[r2SCAN+rVV10] YbBi2 (Cmcm, no. 63): equilibrium crystal shape (ECS) elongation = 1.04, equilibrium morphology flatness = 1.11, percentage of total facet area from the dominant form in the equilibrium morphology = 30 %, average surface energy of the equilibrium crystal shape = 0.673 J m-2, ΔEf (5 nm particle) = -0.496 eV/atom, sphericity of the Wulff shape = 0.94
[r2SCAN] Nb6OsPd (I4/mmm): formation energy from the elements = -0.18 eV/atom